{"compound": "O3/(2×1)-O/W(110) with half a monolayer of threefold-site O", "system": "coverage 0.88 per nm², reacted: split into 3 × O (on W), 2 O-O bonds opened", "method": "r2SCAN+rVV10", "shortest O_ads–W_surf bond distance [angstrom]": 1.99}